compound  space group  system  method  frequency below which heat is carried (50%) [cm-1]  frequency below which heat is carried (90%) [cm-1]
L10 PtV  -  at 300 K  DFT (r2SCAN)  103  189
CuAu-ordered AlCuS2  -  at 300 K  DFT (r2SCAN)  45  136
AlMg30CuO32  P4/mmm  at 300 K  DFT (r2SCAN)  70  311
Na3NiCO7P  P2_1/m  at 300 K  r2SCAN+U  65  197
CoSb2-type IrN2  -  at 600 K  DFT (r2SCAN)  122  227
HfCoF6  R-3  at 300 K  r2SCAN+U  57  181
Ac3O4I  P4/mmm  at 600 K  DFT (r2SCAN)  59  315
olivine-type HoNaGeO4  -  at 300 K  DFT (r2SCAN)  53  130
ordered Mg0.125Cd0.875Te  F-43m  at 300 K  r2SCAN+rVV10  23  49
AlGaZn3Se6  R3  at 600 K  DFT (r2SCAN)  34  58
La3AsO3  C2/m  at 300 K  DFT (r2SCAN)  55  142
zinc-blende AlSb  -  at 600 K  r2SCAN+rVV10  55  98
Sn2Cd2AsP3  C2  at 300 K  r2SCAN+rVV10  34  79
γ′-Ni3Al  Pm-3m  at 600 K  DFT (r2SCAN)  122  222
SnMgCu2Te4  I-42m  at 300 K  r2SCAN+rVV10  28  67
InHgCuTe3  Cm  at 300 K  r2SCAN+rVV10  18  64